First-principles data

## PdHF6 (C2/m, no. 12), +0.75% biaxial strain parallel to (001)
r²SCAN+D3(BJ) results
lattice constant a: 4.984 Å
lattice constant b: 8.255 Å
lattice constant c: 5.128 Å
density: 3.942 g/cm³
mean distance to the nearest neighbour: 1.596 Å
shortest distance from Pd to its first shell of neighbours: 1.866 Å

## Pt6MnCr (P4/mmm, no. 123), -1% biaxial strain parallel to (110)
r2SCAN results
lattice constant a: 3.910 Å
lattice constant c: 7.722 Å
density: 17.97 g/cm³
mean distance to the nearest neighbour: 2.737 Å
shortest distance from Pt to its first shell of neighbours: 2.737 Å
longest distance from Pt to its first shell of neighbours: 2.793 Å

## AuRb4I2Cl (P2/m, no. 10)
HSE06 results
lattice constant a: 8.794 Å
lattice constant b: 5.059 Å
lattice constant c: 8.795 Å
density: 3.724 g/cm³
mean distance to the nearest neighbour: 3.520 Å

## Ga4Al2As3Bi3 (P3m1, no. 156)
r2SCAN results
lattice constant a: 4.248 Å
lattice constant c: 20.91 Å
density: 6.018 g/cm³
mean distance to the nearest neighbour: 2.546 Å
shortest distance from Bi to its first shell of neighbours: 2.667 Å
longest distance from Bi to its first shell of neighbours: 2.746 Å